{"compound": "vertical In2Se3-oct/PdS2 heterostructure of monolayers", "method": "r2SCAN+rVV10", "interface dipole [eV]": 0.081}
{"compound": "InSb(111)A/cubic ZrO2(111) stack", "method": "r2SCAN+rVV10", "interface dipole [eV]": 0.69}
{"compound": "BiScO3(010)/BAs(110) stack", "method": "r2SCAN+rVV10", "interface dipole [eV]": -1.75}
{"compound": "R3c BiFeO3(11-20) on F-43m SiGe(110)", "method": "r2SCAN+rVV10", "interface dipole [eV]": -1.43}
{"compound": "LiGa(100)/SiC2N4(100) stack", "method": "r2SCAN+rVV10", "interface dipole [eV]": 0.07}
{"compound": "BiTeBr on WSe2", "method": "r2SCAN+rVV10", "remark": "unreliable, as it has next to no gap", "interface dipole [eV]": 0.051}
{"compound": "AlInAs2(001) [zincblende (100)]/InAs(100) stack, coincidence cell 4", "method": "r2SCAN+rVV10", "interface dipole [eV]": 0.28}
{"compound": "AlAsO4(0001)/Sr3V2O8(0001) stack", "method": "r2SCAN+rVV10", "interface dipole [eV]": 2.82}
{"compound": "InAs(110)/Cu2O(110) stack", "method": "r2SCAN+rVV10", "interface dipole [eV]": 0.18}
{"compound": "PbBi2Te4 on WS2", "method": "r2SCAN+rVV10", "interface dipole [eV]": -0.041}
{"compound": "F-43m CdS(111)A on F-43m GaAs(111)B, fit 3", "method": "r2SCAN+rVV10", "interface dipole [eV]": -0.85}
{"compound": "HfB12(111)/Mg3Sb2(0001) stack", "method": "r2SCAN+rVV10", "interface dipole [eV]": 2.10}